Calculated properties

Formula, Symmetry, System, Theory, Adsorption energy of whole NH3 in r2SCAN [eV]
LuFe2Si2, I4/mmm, (001) surface, DFT-r2SCAN, -1.09
SmCuAs2, P4/nmm, (102) surface, DFT-r2SCAN, -0.99
ScFe2Si2, "I4/mmm, no. 139", (001) facet, DFT-r2SCAN, -1.10
Tm3Cu4Ga4, "Immm, no. 71", (121) facet, DFT-r2SCAN, -1.20
ZrCuSi2, "P4/nmm, no. 129", (111) facet, DFT-r2SCAN, -1.23